* α-cristobalite SiO2(101) with 4.9 single silanols per nm², band of the Si-O stretch of O bonded to Hf and Si (mixed with the Hf-O stretch of O bonded to Hf and Si; motion of the slab's own bonds; one mode per cell) at the reacting site after the step O-H* + HfCp(NMe2)3 → O-Hf(C5H5)(NMe2)2* + HNMe2, 1.6 nm² cell: r2SCAN+rVV10 (remark: such values missed their lab check in r2SCAN+rVV10; the product may have lower forms) harmonic wavenumber 1057 cm-1, harmonic wavenumber with D in place of H 1056 cm-1
* (2×1) reconstruction of clean Si(001), band of the symmetric Si-H stretch of SiH2 bonded to Ge and Si (mixed with the Si-H stretch of SiH3 bonded to Si; one mode per cell) at the reacting site after the step Si2H6(g) → Si2H5* + H* (at neighbouring atoms of two dimers in one row (bare Si and bare Ge)), 2.4 nm² cell: r2SCAN+rVV10 (remark: the product may have lower forms) harmonic wavenumber 2192 cm-1, anharmonic wavenumber (Morse estimate) 2114 cm-1, harmonic wavenumber with D in place of H 1578 cm-1